{"formula": "Hf2Co3Ni4", "sg": "C2/m", "case": "-0.8% biaxial strain in the (010) plane", "xc": "PBEsol+DMFT", "maximum dynamically screened moment of a d shell in the paramagnetic state [Bohr magnetons]": 0.491, "maximum short-time (τ = 0) d-shell moment [Bohr magnetons]": 1.502, "effective mass enhancement": 1.716}
{"formula": "monoclinic Cs₂RbKCd₄Sb₄", "sg": "C2/m", "case": "under 6 GPa", "xc": "r2SCAN", "remark": "doubtful: the gap is so narrow that the bands may be crossed or inverted", "theoretical band gap Eg [eV]": 0.0}